Calculated properties

Compound  Symmetry  System  Functional  Computed Eg [eV]
rhombohedral V₄TiC₅  R3̄m  (0001)-plane biaxial strain: -2%  HSE06  0.0